1. the gas-phase ligand exchange MoF6 + SiH3N(CH3)2 → Mo(N(CH3)2)F5 + SiH3F: ωB97X-D3(BJ) Mo-N distance (new bond in the first product) 1.89 Å, Mo-N Mayer bond order (new bond in the first product) 1.25, Hirshfeld charge on the Mo in the first product 1.03 e, Si-F distance (new bond in the second product) 1.61 Å, Si-F Mayer bond order (new bond in the second product) 1.06, Hirshfeld charge on the Si in the second product 0.43 e
2. product complex of the gas-phase protolysis Mo(N(CH3)2)4 + HCl → Mo(N(CH3)2)3Cl + HN(CH3)2, S = 0: ωB97X-D3(BJ) Mo-N distance (bond that the reaction breaks) 2.47 Å, Mo-N Mayer bond order (bond that the reaction breaks) 0.25, H-Cl distance (bond that the reaction breaks) 2.39 Å, H-Cl Mayer bond order (bond that the reaction breaks) 0.04, Mo-Cl distance (bond that the reaction forms) 2.39 Å, Mo-Cl Mayer bond order (bond that the reaction forms) 0.85